Calculated properties

With r²SCAN+rVV10, we obtain for the (130) facet of Ba₅Ru₂O₉(O₂) [C2/c] a surface energy of 0.97 J/m^2.